DFT results

clean (100)-oriented tungsten surface, one impact of a neutral 25 eV He atom, θ = 0° from the surface normal, impact parameter b = 0.53 Å (W, top layer) and 1.73 Å (W, depth 1.5 Å), T_slab = 0 K, depth = 0 at the topmost host atom, negative above / r2SCAN molecular dynamics (remark: one trajectory, not a mean) / depth z of the projectile 0.4 fs into the simulation: -3.47 Å / depth z of the projectile 2.2 fs into the simulation: -2.82 Å / depth z of the projectile 4.1 fs into the simulation: -2.17 Å / depth z of the projectile 6 fs into the simulation: -1.52 Å / depth z of the projectile 8.5 fs into the simulation: -0.84 Å / depth z of the projectile 11.1 fs into the simulation: -0.91 Å
Br/Si(100)-(2×1) (two Br per dimer, one on each atom), one impact of a neutral 25 eV Ar atom, incident along the normal, on a line that passes 0.53 Å from Si 2.5 Å below the top and 1.39 Å from Si 3.8 Å below the top, slab at 0 K, depths below the host's highest atom, negative above it / r2SCAN molecular dynamics (remark: one trajectory, not a mean) / depth z of the projectile 1.2 fs into the simulation: -5.17 Å / depth z of the projectile 7.1 fs into the simulation: -4.52 Å / depth z of the projectile 13 fs into the simulation: -3.87 Å / depth z of the projectile 19 fs into the simulation: -3.22 Å / depth z of the projectile 25.2 fs into the simulation: -2.58 Å / depth z of the projectile 31.6 fs into the simulation: -1.93 Å